Calculated properties

crystal & space group & method & remark & result \\
\hline
Si31O60(AsO4) & C2 & DFT-r2SCAN & the magnetic order is undecided & largest atomic moment 0.22 μB; magnetisation 0.01 T \\
MnGaAl & Amm2 & DFT-r2SCAN & - & largest atomic moment 2.38 μB; magnetisation 0.00 T; size of the spin polarisation at Fermi level 0.00 %; lead of parallel spins over the best other order -34 meV per magnetic atom \\
GdIr2Ga2 & P4/nmm & DFT-r2SCAN & the magnetic order is undecided & largest atomic moment 7.08 μB; magnetisation 0.00 T; size of the spin polarisation at Fermi level 0.00 %; lead of parallel spins over the best other order -1 meV per magnetic atom \\
Gd3Pd2Tl3 & P-62m & DFT-r2SCAN & - & largest atomic moment 7.11 μB; magnetisation 0.00 T; size of the spin polarisation at Fermi level 0.00 %; lead of parallel spins over the best other order -8 meV per magnetic atom \\
Gd2AgIn3 & Pmm2 & DFT-r2SCAN & - & largest atomic moment 7.31 μB; magnetisation 0.00 T; size of the spin polarisation at Fermi level 0.00 %; lead of parallel spins over the best other order -8 meV per magnetic atom \\
CoAl7Ru8O32 & P-1 & DFT-r2SCAN & - & largest atomic moment 1.40 μB; magnetisation 0.00 T \\
Gd3Ir2In4 & P-6 & DFT-r2SCAN & - & largest atomic moment 7.10 μB; magnetisation 1.23 T; size of the spin polarisation at Fermi level 4 %; lead of parallel spins over the best other order 5 meV per magnetic atom \\
Ba7ScW8O32 & P1 & B3LYP & the magnetic order is undecided & largest atomic moment 0.51 μB; magnetisation 0.01 T \\